Calculated properties

Compound, Symmetry, Functional, Formation energy [eV per atom]
Ca16Al24Cr3O60(SeO4), I-4, r2SCAN, -3.1
double perovskite Ba2YSbO6, Fm-3m, r2SCAN, -3.0
orthorhombic Zr2Ru5Si3, Cmc21, r2SCAN, -0.7
ZnB2Se4, I-4, r2SCAN+rVV10, -0.3